Computed values

O vacancy with 2 N in place of 2 O beside it near the interface of orthorhombic Hf0.5Zr0.5O2(100) on amorphous Al2O3, 0.0 Å into the amorphous Al2O3 from interface 1 by TASK (remark: one site in one model; involves a charge at which two N have bonded as N2 or its anion; the defect moves or rebonds away from this site; a nearby site is lower; a lower state of another sort isn't counted; includes a wider rearrangement of the stack; its depth differs with its charge; the same calculation in HSE06 missed its lab check) => Fermi energy, from the orthorhombic Hf<sub>0.5</sub>Zr<sub>0.5</sub>O<sub>2</sub> VBM, at which charge states +6 and +4 are equally stable 1.82 eV